Simulation summary

## Ca2LaHf6N9 (space group P-31m)
r2SCAN meta-GGA results
ΔE_f: -1.83 eV atom⁻¹

## UPt6Sn (space group P4/mmm)
r2SCAN meta-GGA results
largest atom-resolved magnetic moment: 1.71 μ_B
magnetisation μ_0M: 0.17 T
absolute DOS spin polarization at E_F: 78 %
E(lowest non-FM order) − E(FM): 13 meV per magnetic atom

## Ta2SiC (space group P63/mmc), (20-21) surface
r2SCAN meta-GGA results
specific surface energy: 2.25 J/m2

## KHg4In2 (space group I4/mmm)
r2SCAN meta-GGA results
ρ: 9.26 g/cm^3
decomposition energy (negative if stable): 46 meV atom⁻¹
crystal binding energy relative to isolated atoms: 1.21 eV atom⁻¹
DOS at the Fermi level: 0.34 per eV per atom

## Pt2NiGa (space group Fmmm)
r2SCAN meta-GGA results
G: 70 GPa
Young's modulus of elasticity: 190 GPa

## BaZn(PO4)F (space group P1)
r2SCAN meta-GGA results
bulk modulus K: 56 GPa

## WB2O6 (space group P2/c)
r2SCAN meta-GGA results
ΔE_f: -2.40 eV atom⁻¹

## Fe2P2O7 (space group P-1)
r2SCAN+U results
G: 51 GPa
Young's modulus of elasticity: 133 GPa

## Rb2CuNbTe4 (space group Fddd)
HSE06 hybrid DFT results
theoretical E_g^dir: 1.80 eV
theoretical energy gap including spin-orbit interaction: 1.65 eV

## Al3VO6 (space group C2), (001) surface, another cut
r2SCAN+U results
specific surface energy: 1.75 J/m2

## Bi2ZnV2O9 (space group Cmc21)
r2SCAN+rVV10 results
bulk modulus K: 56 GPa

## Al16Ti7MoO40 (space group Pmm2)
HSE06 hybrid DFT results
remark: the magnetic order is undecided
net spin moment: 0.03 μB/atom

## K2TeO3 (space group P-3), (10-12) surface
r2SCAN+rVV10 results
specific surface energy: 0.41 J/m2

## SrCaPrSbO6 (space group P-1), (-112) surface
r2SCAN meta-GGA results
H adsorption energy at an anion site: -0.64 eV

## CsSc2Hf2N5 (space group R-3m)
r2SCAN meta-GGA results
bulk modulus K: 160 GPa

## Cd3Zn4Al4Se12 (space group P1)
r2SCANh results
ΔE_f: -0.89 eV atom⁻¹